{"compound": "LiGe₄Se", "space_group": "No. 164", "method": "r²SCAN+rVV10", "magnetization M [μB per atom]": 0.00}
{"compound": "Y₈Bi₅Sn₃Te₂₄ (yttrium bismuth tin telluride)", "space_group": "No. 8", "method": "r²SCAN+rVV10", "G-modulus [GPa]": 15, "modulus of elasticity in tension [GPa]": 38}
{"compound": "BeAl₂SiO₆", "space_group": "No. 33", "method": "r2SCAN", "ΔE vs. competing phases [meV/atom]": 49}
{"compound": "Ca-Al compound Ca₃Al", "space_group": "No. 221", "method": "r2SCAN", "maximum local magnetic moment [μB]": 0.27, "μ_0M_s [T]": 0.07, "magnitude of the spin polarization at the Fermi level [%]": 41, "E(lowest non-FM order) − E(FM) [meV per magnetic atom]": 18.1}
{"compound": "Sc6B8NF", "space_group": "P3m1", "method": "r2SCAN", "G-modulus [GPa]": 142, "modulus of elasticity in tension [GPa]": 335}
{"compound": "Zr₃Co₅Si (zirconium cobalt silicide)", "space_group": "No. 164", "method": "PBEsol", "average volume per atom [A^3/atom]": 13.3}
{"compound": "Lu5Si3C", "space_group": "P63/mcm", "system": "(0001) surface, another cut", "method": "r2SCAN", "surface energy per unit area [J m⁻²]": 1.49}
{"compound": "Cs₈Pb₇SnO₁₂ (cesium lead tin oxide)", "space_group": "No. 1", "system": "start: r²SCAN", "method": "G₀W₀@r²SCAN", "minimum direct G0W0 band gap (r2SCAN starting point) [eV]": 3.91, "energy difference between the lowest direct and fundamental quasiparticle gaps (G₀W₀, r²SCAN starting point) [eV]": 0.00}
{"compound": "SnS₂ (tin sulfide)", "space_group": "No. 62", "system": "(110)-oriented surface", "method": "r²SCAN+rVV10", "surface energy per unit area [J m⁻²]": 0.41}
{"compound": "beta-HfNI", "method": "r2SCAN", "G-modulus [GPa]": 20, "modulus of elasticity in tension [GPa]": 50}
{"compound": "FeOsAl4", "space_group": "I41/amd", "method": "r2SCAN", "average volume per atom [A^3/atom]": 13.2}
{"compound": "Ca₃AsTe", "space_group": "No. 139", "method": "r2SCAN", "magnetization M [μB per atom]": 0.00}